Simulation summary

Task: estimate the PBEsol result for the (111) surface of Fe (space group Fm-3m) (7.9 Å film).
Answer: mean distance to the closest neighbouring atom 2.400 Å, height difference between the highest and lowest nuclei in the film 5.884 Å and minimum distance between any two atoms 2.394 Å

Q: What does PBE give for the (100) surface of iridium platinum oxide IrPtO4 (space group No. 113) (film 9.1 angstroms in thickness)?
A: The mean distance to the closest neighbouring atom is 1.971 Å, the height difference between the highest and lowest nuclei in the film is 9.005 Å and the minimum distance between any two atoms is 1.927 Å.

Task: estimate the PBEsol result for the (11-20) surface of Nb2SC MAX phase (film 6.5 angstroms in thickness).
Answer: mean distance to the closest neighbouring atom 2.224 Å, height difference between the highest and lowest nuclei in the film 5.444 Å and minimum distance between any two atoms 2.105 Å

Task: estimate the PBEsol result for the (110) surface of rock-salt SnSb (space group Fm-3m) (8.6 Å film).
Answer: mean distance to the closest neighbouring atom 2.920 Å, height difference between the highest and lowest nuclei in the film 7.416 Å and minimum distance between any two atoms 2.903 Å

Task: estimate the PBE+D3(BJ) result for a two-dimensional crystal of 1T-SnSSe (4-layer slab).
Answer: mean distance to the closest neighbouring atom 2.642 Å, thickness t measured between outermost atomic centres 20.87 Å and average layer-to-layer distance 5.930 Å

Task: estimate the PBE+D3(BJ) result for a two-dimensional crystal of tantalum tungsten selenide TaWSe4 (space group No. 12) (2-layer slab).
Answer: mean distance to the closest neighbouring atom 2.553 Å, thickness t measured between outermost atomic centres 9.758 Å and average layer-to-layer distance 6.334 Å

Task: estimate the PBE result for the (100) surface of Nb3Co8 intermetallic (space group No. 12) (film 8.0 angstroms in thickness).
Answer: mean distance to the closest neighbouring atom 2.464 Å, height difference between the highest and lowest nuclei in the film 7.268 Å and minimum distance between any two atoms 2.406 Å

Q: What does PBEsol give for the (010) surface of TaIrSi (space group Pnma) (3.8 Å film)?
A: The mean distance to the closest neighbouring atom is 2.506 Å, the height difference between the highest and lowest nuclei in the film is 2.674 Å and the minimum distance between any two atoms is 2.496 Å.

Q: What does LDA give for the (11-20) surface of GeSi3C3Sn (space group No. 156) (film 8.3 angstroms in thickness)?
A: The mean distance to the closest neighbouring atom is 1.934 Å, the height difference between the highest and lowest nuclei in the film is 8.622 Å and the minimum distance between any two atoms is 1.742 Å.

Q: What does r²SCAN give for the (001) surface of ThPd intermetallic (space group No. 62) (film 5.8 angstroms in thickness)?
A: The mean distance to the closest neighbouring atom is 2.826 Å, the height difference between the highest and lowest nuclei in the film is 4.498 Å and the minimum distance between any two atoms is 2.809 Å.

Task: estimate the PBE result for the (100) surface of niobium tungsten oxide NbWO4 (space group No. 65) (film 10.6 angstroms in thickness).
Answer: mean distance to the closest neighbouring atom 1.974 Å, height difference between the highest and lowest nuclei in the film 9.886 Å and minimum distance between any two atoms 1.856 Å

Q: What does r²SCAN give for the (110) surface of tantalum arsenide TaAs (space group No. 109) (film 7.3 angstroms in thickness)?
A: The mean distance to the closest neighbouring atom is 2.545 Å, the height difference between the highest and lowest nuclei in the film is 6.503 Å and the minimum distance between any two atoms is 2.467 Å.

Q: What does PBEsol give for the (0001) surface of phenacite-type Ge3N4 (film 7.7 angstroms in thickness)?
A: The mean distance to the closest neighbouring atom is 1.798 Å, the height difference between the highest and lowest nuclei in the film is 6.848 Å and the minimum distance between any two atoms is 1.727 Å.

Task: estimate the PBE result for the (010) surface of InGaPAs (space group No. 8) (film 10.3 angstroms in thickness).
Answer: mean distance to the closest neighbouring atom 2.456 Å, height difference between the highest and lowest nuclei in the film 9.033 Å and minimum distance between any two atoms 2.342 Å

Q: What does PBE+D3(BJ) give for a two-dimensional crystal of palladium tantalum niobium sulfide PdTaNbS6 (space group No. 8) (2-layer slab)?
A: The mean distance to the closest neighbouring atom is 2.401 Å, the thickness t measured between outermost atomic centres is 9.387 Å and the average layer-to-layer distance is 5.734 Å.

Q: What does PBEsol give for a film, in (001) orientation, of barium lanthanum hafnium oxide BaLa2HfO6 (~9 Å thick, indexed on the ordered crystal's axes, outermost La replaced by Y)?
A: The mean distance to the closest neighbouring atom is 2.157 Å, the thickness t measured between outermost atomic centres is 7.695 Å and the distance from a substituent to the closest unsubstituted atom of the slab is 2.101 Å.

Q: What does PBE+D3(BJ) give for a two-dimensional crystal of cadmium chloride CdCl2 (space group No. 166) (5-layer slab)?
A: The mean distance to the closest neighbouring atom is 2.656 Å, the thickness t measured between outermost atomic centres is 26.41 Å and the average layer-to-layer distance is 5.875 Å.

Q: What does r2SCAN+D3(BJ) give for a two-dimensional crystal of In2TeSe (space group No. 156) (2-layer slab)?
A: The mean distance to the closest neighbouring atom is 2.741 Å, the thickness t measured between outermost atomic centres is 13.89 Å and the average layer-to-layer distance is 8.337 Å.

Task: estimate the PBEsol result for the (001) surface of rock-salt PbTe (film 12.9 angstroms in thickness).
Answer: mean distance to the closest neighbouring atom 3.058 Å, height difference between the highest and lowest nuclei in the film 9.769 Å and minimum distance between any two atoms 3.038 Å

Task: estimate the LDA result for the (010) surface of Zn3S2Se (space group No. 9) (film 5.7 angstroms in thickness).
Answer: mean distance to the closest neighbouring atom 2.260 Å, height difference between the highest and lowest nuclei in the film 4.255 Å and minimum distance between any two atoms 2.220 Å

Task: estimate the PBE result for the (100) surface of Pt2GeSi (space group No. 31) (film 3.7 angstroms in thickness).
Answer: mean distance to the closest neighbouring atom 2.464 Å, height difference between the highest and lowest nuclei in the film 3.007 Å and minimum distance between any two atoms 2.426 Å

Q: What does PBE give for the (010) surface of platinum nickel silicide PtNiSi2 (space group No. 31) (film 16.2 angstroms in thickness)?
A: The mean distance to the closest neighbouring atom is 2.358 Å, the height difference between the highest and lowest nuclei in the film is 15.20 Å and the minimum distance between any two atoms is 2.306 Å.

Task: estimate the PBEsol result for the (001) surface of TiAl2 (space group I41/amd) (18.1 Å film).
Answer: mean distance to the closest neighbouring atom 2.713 Å, height difference between the highest and lowest nuclei in the film 16.28 Å and minimum distance between any two atoms 2.671 Å

Task: estimate the PBE result for the (100) surface of BaAl4 intermetallic (space group No. 139) (film 6.9 angstroms in thickness).
Answer: mean distance to the closest neighbouring atom 2.876 Å, height difference between the highest and lowest nuclei in the film 4.856 Å and minimum distance between any two atoms 2.687 Å